DFT results

| Compound | Space group | Case | Theory | Surface energy [J/m²] |
|---|---|---|---|---|
| Mg2HfRh2Ag | P4/mmm | (001) surface | PBEsol | 1.06 |